## MnFeNi$_2$(110) (Pmmm), film 6.0 angstroms in thickness
PBEsol results
remark: not the ground state
work function: 4.85 eV